## MgO:Zn (rock salt, 1 Zn_Mg in 16 f.u.), space group Im-3m, no applied stress, a ≤ b ≤ c in the pseudocubic setting
PBEsol on r2SCAN+rVV10 geometries results
remark: not checked against measurements
mean Born effective charge of Mg along a: 1.98 e
mean Born effective charge of Mg along b: 1.98 e
mean Born effective charge of Mg along c: 1.98 e
mean Born effective charge of Zn along a: 2.15 e
mean Born effective charge of Zn along b: 2.15 e
mean Born effective charge of Zn along c: 2.15 e